r2SCAN on HSE06 geometries gives N at an interstitial site in sapphire (Al2O3) (charge +2, spin 1/2, about C1 symmetry) (remark: a lower, rearranged state exists) a summed spin population Σρ(Al) of 0.03 electrons, a summed spin population Σρ(N) of 0.66 electrons and a summed spin population Σρ(O) of 0.31 electrons.
PBEsol on HSE06 geometries predicts that a native N interstitial in wurtzite AlN (charge 0, spin 1/2, about Cs symmetry) has a summed spin population Σρ(Al) of 0.08 electrons and a summed spin population Σρ(N) of 0.92 electrons.